DFT results

Task: estimate the DFT (LDA) result for Mn6PtNiN2 in P4/mmm (-1.2% biaxial strain in the (001) plane).
Answer: strain normal to the (001) plane 0.586 %

Task: estimate the DFT-PBEsol result for Na$_2$ScBiSb (sodium scandium bismuth antimonide) in P4/nmm (+0.8% isotropic strain within the (001) plane).
Answer: strain normal to the (001) plane -0.478 %

Q: What does DFT-PBE give for δ′-Ti2N in I41/amd (+1.5% biaxial strain in the (001) plane)?
A: The strain normal to the (001) plane is -0.923 %.

Q: What does rev-vdW-DF2 give for tetragonal bismuth ferrite (+3% isotropic strain within the (001) plane)?
A: The strain normal to the (001) plane is -4.414 %.